First-principles data

compound, system, functional, remark, C_Q(¹⁷O) [MHz]
amorphous InGaZnO4 (cooled at 270 K/ps), "O atom (bonded to 1 In and 3 Zn; 3.31 Å from the defect) at an O vacancy (charge 0; the missing O was bonded to 2 In and 1 Ga; nearest metals Ga at 1.7 Å, In at 2.0 Å, In at 2.5 Å, Zn at 2.9 Å and In at 3.0 Å)", HSE06 on r²SCAN geometries, such values missed their lab check; a learned potential made the glass, 2.04